Calculated properties

At the LDA (VWN) level, tetragonal V₂Ir₃Al in P4/mmm shows a mean density of states in a window of roughly ±0.2 eV centred on E_F of 0.784 states/eV per atom.
According to HSE06 hybrid DFT, TaPd2Ni in P4/mmm (-3.6% biaxial strain in the (001) plane) has a mean density of states in a window of roughly ±0.2 eV centred on E_F of 0.544 states/eV per atom, a spin polarization near the Fermi level of 74.21 %, a max. atomic spin moment m_s of 0.426 μ_B, an elastic strain energy of 43.52 meV atom⁻¹ and an average of the two in-plane principal stresses (tension taken as positive) of -14.54 GPa.